{"formula": "intermetallic MgSc4Ir2Cu", "sg": "R-3m, #166", "case": "neutral iridium on the scandium site (next to 1 Cu, 4 Ir, 3 Mg and 6 Sc), 32-atom cell, μi = μi(pure element)", "xc": "r2SCAN", "formation energy E_f [eV]": 0.5}
{"formula": "barium zirconium tungsten nitride BaZrWN4", "sg": "P2_1/m, #11", "case": "neutral nitrogen vacancy defect (site 2 of 3), 28-atom cell, μi = μi(pure element)", "xc": "SevenNet-l3i5 (machine-learned potential)", "formation energy E_f [eV]": 2.7}
{"formula": "calcium rhodium arsenide Ca2Rh3As", "sg": "R-3m, #166", "case": "neutral arsenic on the rhodium site, 24-atom cell, μi = μi(pure element)", "xc": "HSE06", "remark": "doubtful: it includes the strain energy of another functional's geometry", "formation energy E_f [eV]": 0.0}
{"formula": "O2I", "sg": "P21/c", "case": "neutral I vacancy (4-fold site), 24-atom cell, O-rich", "xc": "HSE06+D3(BJ)", "remark": "doubtful: it includes the strain energy of another functional's geometry", "formation energy E_f [eV]": 1.4}
{"formula": "LaCuO3", "sg": "R-3c", "case": "neutral La-on-Cu antisite, 40-atom cell, from the pure elements", "xc": "r2SCAN", "formation energy E_f [eV]": -3.1}
{"formula": "intermetallic BaMnAl3", "sg": "Pm-3m, #221", "case": "neutral barium on the aluminum site, 40-atom cell, μi = μi(pure element)", "xc": "LDA", "remark": "doubtful: it includes the strain energy of another functional's geometry", "formation energy E_f [eV]": 1.8}
{"formula": "yttrium nickel germanide YNiGe", "sg": "Pnma, #62", "case": "neutral nickel on the germanium site, 24-atom cell, μi = μi(pure element)", "xc": "r2SCAN", "formation energy E_f [eV]": 2.0}
{"formula": "zirconium tungsten germanide ZrWGe", "sg": "Pnma, #62", "case": "neutral germanium vacancy defect, 24-atom cell, μi = μi(pure element)", "xc": "HSE06", "remark": "doubtful: it includes the strain energy of another functional's geometry", "formation energy E_f [eV]": 3.9}